Computed values

GW (G₀W₀@r2SCAN) predicts that Cd6S2Se3Te (space group Cm) (-1.6% biaxial strain in the (001) plane) has a theoretical band gap of 1.26 eV.
DFT (PBEsol) gives tetragonal VCrPt6 (space group P4/mmm) (-0.75% biaxial strain parallel to (001)) a theoretical band gap of 0.00 eV.
HSE06 hybrid DFT predicts that tetragonal Ca4SbSe2Cl (space group I4/mmm) (lattice parameters set to Ca4AsSe2Cl values) has a theoretical band gap of 1.87 eV.
M06-2X gives trigonal SrCaO2 (space group P-3m1) a theoretical band gap of 7.14 eV.